Computed values

According to LAK with a full core hole on r2SCAN geometries, an O atom (neighbours Zn at 1.94 Å (which has 3 O), In at 2.09 Å (6 O), In at 2.16 Å (6 O); 3.1 Å from the defect) at an O vacancy (charge 0; the missing O was bonded to 1 In, 1 Ga and 1 Zn; nearest metals Zn at 1.5 Å, Ga at 1.7 Å, In at 2.7 Å, Zn at 3.2 Å and Zn at 3.4 Å) in amorphous In-Ga-Zn oxide (In:Ga:Zn = 5:1:6) (1 eV broadening, energy scale calibrated to ZnO's measured peak) (remark: such values missed their lab check; a learned potential made the glass; it may ionize in a larger cell) has a X-ray absorption peak energy Ep (O K edge, 5th of 5 peaks) of 544.4 eV.
At the RPBE-D3//r2SCAN+rVV10 level, SbBr₃-adsorbed hydroxylated α-Al₂O₃ (0001) surface, 15.3 bridging OH groups/nm² (coverage 0.73 per nm², intact) (remark: not checked against measurements) shows an adsorption energy E_ads (negative = exothermic) of -1.24 eV.
At the ωB97M-V/SMD//B3LYP-D4 level, the aqueous cleavage of the Si-O bond of Si(OH)3-OH by water (helped by H3PO4) (3 further explicit waters, etchant at 1 mol/L, associative path) (remark: this method missed its lab check; the change with temperature is unreliable) shows an overall free-energy barrier ΔG‡ (80 °C, largest climb from the reactants or any earlier minimum) of 90.7 kJ/mol, a log10 of the per-bond transition state theory rate in s⁻¹ at 80 °C in 1 M etchant of -0.6, an overall free-energy barrier ΔG‡ (160 °C, largest climb from the reactants or any earlier minimum) of 108.3 kJ/mol and a log10 of the per-bond transition state theory rate in s⁻¹ at 160 °C in 1 M etchant of -0.1.
According to ωB97M-V//r2SCAN+rVV10, HfBr₄/a-Si₃N₄ (4.3 NH₂ nm⁻², 4.3 NH nm⁻²) (coverage 0.86 per nm², intact) (remark: not checked against measurements; one small patch, and a learned potential made the glass; the surface is metastable, as it has a lower form; at best metastable, as a reacted form is lower in r2SCAN+rVV10) has an adsorption energy E_ads (negative = exothermic) of -2.30 eV.
At the HSE06 level, one Ni adatom on unsupported pentagonal single-layer PdSe₂ (remark: such sites, shapes and spins missed their lab check) shows a Bader charge of the Ni atom in charge state 0 of 0.65 e, a M_tot (spin only, q = -1) of 1 μ_B, a nearest-neighbor distance of the Ni atom (to Se) in the -1 charge state of 2.23 Å and a Bader charge of the Ni atom in charge state -1 of 0.41 e.
At the a mean-field microkinetic model on RPBE//rev-vdW-DF2 (worse than guessing on published processes) level, thermal ALD of CoAl on Al/Co-terminated CoAl(110) from CoCp2, then Al(CH3)3 (doses: 10 Pa for 2 s then 100 Pa for 10 s, with 5 s purges) (remark: this model missed its lab check; the model has no sink for the precursor's carbon, so any that stays limits growth; no growth of CoAl, with solid C favoured; that may be false, as this functional puts deposition too far uphill) shows a net GPC (Al, 400 °C) of 0.00 atoms/nm² and a net GPC (Co, 400 °C) of 0.00 atoms/nm².
At the PBE0-D3(BJ) level, gaseous SbMe2(OiPr) shows a Sb-C bond length (central atom to ligand) of 2.149 Å, a Sb-O bond length (central atom to ligand) of 1.979 Å, an IAO atomic charge at the Sb center of 0.98 e and a Bader charge of the central Sb atom of 1.35 e.
At the transition-state theory on rev-vdW-DF2//r2SCAN+rVV10 level, the reaction C3H9OSi* + H* → C3H10OSi at a full inhibitor layer of (dimethylamino)trimethylsilane (bound by SiMe3(NMe2) + H* → SiC3H9* + C2H7N; 2.5 per nm²) on a-HfO₂ with a surface OH coverage of 6.7 per nm² (1.19 nm² cell) (remark: r2SCAN+rVV10 missed its lab check on layers' densities and losses; one patch of a glass that a learned potential made) shows an Arrhenius Ea of the forward reaction at 250 °C of 0.64 eV, a log10 of the forward rate constant in s⁻¹ at 250 °C of 6.3, an Arrhenius activation energy of the gaseous product's desorption step, 250 °C of 1.22 eV and a log10 k_des (k_des in s⁻¹) for the gaseous product at 250 °C of 6.7.
At the r2SCAN with semicore states level, a Ga atom (bonded to 4 O at 1.78 to 1.91 Å) in non-crystalline In–Ga–Zn oxide with [In]:[Ga]:[Zn] = 4:2:3 (defect-free, quenched sample 5) (remark: such values missed their lab check; a learned potential made the glass; the sign means little, as η is near 1) shows a ⁷¹Ga quadrupolar coupling constant C_Q of -25.0 MHz.
At the PBE0-D3(BJ)//ωB97X-D3(BJ) level, the loss of H⁻ from WHCl₂ on gas-phase electron attachment to leave neutral WCl₂ (remark: not checked against measurements; a ground state's spin is unsure) shows a thermodynamic threshold (T = 0 K) of 2.30 eV.
According to PBEsol on rescaled r2SCAN geometries, H in an interstitial position (Hᵢ) in hexagonal tantalum nitride (TaN) (P-6m2, no. 187) (most stable site, H next to 3 Ta and 6 N, H taken from H2 gas) (remark: not checked against measurements) has an energy of solution ΔE_sol (ZPE not included) of 0.83 eV and a dissolution energy with r2SCAN zero-point correction of 1.01 eV.
According to ωB97M-V//r2SCAN+rVV10, the reaction O-H* + butanal → O-(butanal·H)* on a-TiO₂ with a surface OH coverage of 4.1 per nm² (1.46 nm² cell) (remark: not checked against measurements; one patch of a glass that a learned potential made) has a reaction energy with the products still adsorbed, referenced to the separated reactants of -0.98 eV.
At the LDA level, wurtzite AlN alloyed with La at 4.17% of the cation sites (stress-free, one quasi-random Al46La2N48 cell, uniform polarization reversal through the layered hexagonal structure) (remark: not checked against measurements) shows an energy barrier for polarization reversal of 225.8 meV per formula unit, an energy difference between the reversed and initial states at fixed dopant positions of 0.0 meV per formula unit and a Psp (half the switching charge along c) of 132.6 μC cm⁻².
At the PBEsol on HSE06 geometries level, a defect pair of substitutional Au and C in an interstitial position (Au_Si–Cᵢ) in silicon (Si) (charge -2, spin 1/2, about Cs symmetry, nucleus: Si with 1 C at 1.86 Å, 3 Si at 2.30 to 2.49 Å and 1 Au at 2.42 Å, 1.86 Å from the atom with the most spin) (remark: another electronic state than HSE06's; the isotropic part lacks core polarization) shows an isotropic hyperfine constant a(²⁹Si) of 10.6 MHz and an anisotropic ²⁹Si hyperfine constant b (A∥ = a + 2b) of 0.41 MHz.
According to r2SCAN with spin–orbit coupling + Boltzmann transport with a constant relaxation time, cubic Li₃Au (Fm-3m, no. 225) (r2SCAN structure) (remark: the same calculation in r2SCAN missed its lab check on Hall coefficients for a constant mean free path; the lattice has imaginary phonons at 295 K in one or more functionals; the mean Hall coefficient's sign depends on the scattering that is assumed) has an ordinary low-field Hall coefficient RH at 295 K (negative for electrons) of 0.811 ×10⁻¹⁰ m³/C.
At the r2SCAN + Kubo-Greenwood on PBEsol geometries level, Cr randomly substituted for Si in cubic trichromium silicide (Cr₃Si) (Pm-3n, no. 223) (6.2 per 100 lattice sites, or 25% of the Si sites, atoms at rest, averaged over directions) (remark: not checked against measurements) shows a residual resistivity ρ0 of 71.3 micro-ohm cm and a concentration-normalised residual resistivity of the defects of 11 μΩ cm per % of sites.
At the LAK on r2SCAN geometries level, an O atom (bonded to 3 In and 1 Zn; 3.40 Å from the defect) at an O vacancy holding two H (charge 0; as two H on metals; the missing O was bonded to 2 In and 1 Zn; nearest metals In at 2.0 Å, In at 2.1 Å, Zn at 2.2 Å, Ga at 2.9 Å and Zn at 3.3 Å) in melt-quenched amorphous InGaZnO₄ (quench rate 3 K/ps) (remark: such values missed their lab check; a learned potential made the glass) shows a nuclear quadrupole coupling constant C_Q of ¹⁷O of -2.55 MHz.
At the TASK on r2SCAN+rVV10 geometries level, a shorted capacitor of wurtzite Al0.67Sc0.33N (0001) between Al(111) electrodes (8 cation planes thick, ordered alloy with zigzag chains of the rarer cation, fcc Al strained to fit the film, abrupt single-domain model, with 1/3 O added for each outermost cation at its top interface) (remark: not checked against measurements; an electrode reconstructed) shows a shift in the average of the top and bottom electron barriers on switching the polarization from down to up of -0.78 eV.
According to r2SCAN+rVV10, an O vacancy near the interface of amorphous HfO₂ on monolayer WSe₂ (3.2 Å into the amorphous HfO2 from interface 1, total charge +1, reaction: H in the O vacancy → the vacancy + H on a nearby anion) (remark: one path at one site in one model; an end point may not be fully relaxed; only H's modes are counted; not checked against measurements) has a ZPE correction to Ea,fwd with ordinary hydrogen (protium) of 0.059 eV, a zero-point energy correction to the forward activation energy, with deuterium of 0.042 eV, a zero-point vibrational energy correction to the reverse activation barrier, ordinary hydrogen (¹H) of -0.039 eV, a change in reverse barrier height due to zero-point energy, D case of -0.028 eV, a zero-point energy contribution to ΔE of reaction, with hydrogen of 0.098 eV and a change in reaction energy due to zero-point energy, deuterated of 0.070 eV.
At the r2SCAN on r2SCAN+rVV10 geometries level, a vacant Al site at the (21-30)-oriented 180° domain wall in w-AlN (an IDB* with a kink every 2½ cells, whose step moves those kinks, charge -3, one defect per 82 Å² of wall) (remark: not checked against measurements; a lower path may be missing; uncorrected for its images' field, which can attract the wall) shows an easier-direction activation barrier for a domain-wall step across the defect of 0.289 eV, a migration barrier for the domain-wall step through the defect, harder direction of 0.299 eV, an overall activation energy for the domain wall to cross the defect, easier direction of 1.618 eV and an overall energy barrier for the domain wall to pass the defect, harder direction of 1.823 eV.
At the RPBE + dilute-defect thermodynamics level, tetragonal titanium trialuminide (Al₃Ti) (I4/mmm, no. 139) (0.2 at.% excess Ti, D022 structure) (remark: the same calculation in r2SCAN missed its lab check on diffusion in compounds) shows a Q_eff(V_Al, ⟂ c, 300 °C) = E_f + Em of 2.59 eV, a Q_eff(V_Ti, ⟂ c, 300 °C) = E_f + Em of 4.82 eV, an apparent basal-plane diffusion activation energy at 300 °C, Al antisite–vacancy complex mechanism, formation plus migration of 7.59 eV, an apparent basal-plane diffusion activation energy at 300 °C, Ti antisite–vacancy complex mechanism, formation plus migration of 2.80 eV, an effective activation energy for divacancy-mediated diffusion in the basal plane at 300 °C (formation + migration) of 4.98 eV and a Q_eff (E_f + Em) for diffusion via Al interstitials, ⊥ c, 300 °C of 3.43 eV.
According to HISS, Si-site Sn (SnSi) in sinoite (disilicon dinitride oxide) (net spin 0 μB at charge 0 and 1 μB at charge -1) (remark: one charge is never the lowest (negative U); one vibration describes it poorly; such barriers missed their lab check, and real ones can be far lower) has a classical e⁻ capture barrier (CCD curve crossing, q_initial = 0) of 0.01 eV, a Marcus-theory energy barrier to electron capture, initial charge 0 of 0.01 eV and a ΔEb for h⁺ capture (Marcus), initial charge state -1 of 2.10 eV.
At the r2SCAN level, charge-compensated Sr-doped tetragonal ZrO₂ (P42/nmc) with Sr on 3.12% of cation sites and vacancies on 1.56% of O sites (clamped to the polar phase's (001) plane at 0% biaxial strain, in its own lowest orientation, one quasi-random Zr31SrO63 cell) (remark: not checked against measurements; the tetragonal cell is distorted, and is tetragonal only on average) shows an average ion-clamped dielectric constant ε∞ of 4.93.
According to ωB97X-D3(BJ), gaseous SbCl5⁺ (doublet, cation of: antimony pentachloride) has a ZPE of 0.164 eV, a smallest harmonic wavenumber of 41 cm^-1 and a highest harmonic frequency ω_max of 470 cm^-1.